Compound, Space group, Case, Functional, Remark, Smallest-magnitude principal value of the ²⁹Si hyperfine tensor [MHz], ²⁹Si hyperfine parameter A_2 (principal values ordered by magnitude) [MHz], Largest-magnitude principal value of the ²⁹Si hyperfine tensor [MHz]
diamond cubic silicon, Fd-3m, "interstitial manganese atom complexed with a substitutional boron impurity, charge +1, spin 5/2, about C3v symmetry, nucleus: Si with 4 Si at 2.35 to 2.47 Å and 1 Mn at 2.48 Å, 2.48 Å from the atom with the most spin, mean of 3 alike", hybrid DFT (HSE06), the isotropic part lacks core polarization, 0.51, 2.38, 4.75
β-silicon nitride, -, "silicon–nitrogen divacancy, charge 0, spin 1/2, on the N site with 3 Si at a mean 1.73 Å, about Cs symmetry, nucleus: Si with 4 N at 1.62 to 1.78 Å, 3.39 Å from the atom with the most spin, mean of 2 alike", hybrid DFT (HSE06), the isotropic part lacks core polarization, 2.79, 3.61, 4.05
alpha-quartz silica, -, "chromium atom occupying a silicon lattice site, charge -2, spin 2, about C2 symmetry, nucleus: Si with 4 O at 1.55 to 1.65 Å, 3.12 Å from the atom with the most spin, mean of 2 alike", hybrid DFT (HSE06), the isotropic part lacks core polarization, -2.86, -3.26, -4.71
4H-SiC, P63mc, "Si on C's site next to a vacancy of C, 4H polytype, charge +1, spin 1/2, on the quasi-cubic site of C and the quasi-cubic site of C, about C1 symmetry, nucleus: Si with 2 C at 1.89 Å and 2 Si at 2.20 to 2.56 Å, 3.2 Å from the atom with the most spin", hybrid DFT (HSE06), the isotropic part lacks core polarization, -176, -181, -210